Simulation summary

With HISS, we obtain for Co1 Hf2 In1 [P4/mmm, tetragonal] (spins ferromagnetic) a density of states within about 0.4 eV of the Fermi level of 0.490 states/eV per atom, a spin polarisation near the Fermi level of 6.91 % and a largest spin moment on one atom of 1.703 μB. Calculations on As1 P5 Sc8 Te2 [Immm, orthorhombic] with r²SCAN+SOC yield a density of states within about 0.4 eV of the Fermi level of 0.278 states/eV per atom. Calculations on Ag2 Ge1 S3 [P1, triclinic] with GGA-PBEsol yield a density of states within about 0.4 eV of the Fermi level of 0.399 states/eV per atom and an energy relative to the Imm2 order of 99.73 meV/atom. With r²SCAN, we obtain for Ge1 Sb2 Zr6 [P-6, hexagonal] a density of states within about 0.4 eV of the Fermi level of 0.561 states/eV per atom and an energy relative to the P-62m order with 50% unlike pairs of 77.31 meV/atom. Calculations on Mn5Pt4Au [P4/mmm] (spins alternating (110) planes) with r²SCAN yield a density of states within about 0.4 eV of the Fermi level of 0.325 states/eV per atom, a largest spin moment on one atom of 4.215 μB and an energy relative to the ferromagnetic start of -101.5 meV per Mn atom. Calculations on Fe5 Ni6 Pd1 [Cmmm, orthorhombic] (-4.5% uniaxial strain along [100]) with r²SCAN yield a density of states within about 0.4 eV of the Fermi level of 0.646 states/eV per atom, a spin polarisation near the Fermi level of -57.57 % and a largest spin moment on one atom of 3.002 μB. With GGA-PBEsol, we obtain for Hf1 Pd8 Pt4 Zr3 [I4/mmm, tetragonal] a density of states within about 0.4 eV of the Fermi level of 0.461 states/eV per atom. With OFR2, we obtain for Ti8CoIr [P21/m] (+0.75% shear strain between [001] and [100]) a density of states within about 0.4 eV of the Fermi level of 1.263 states/eV per atom.